First-principles data

| formula | space group | method | cell volume per atom [Å3/atom] |
|---|---|---|---|
| YNi4In | F-43m | HSE06 | 14.2 |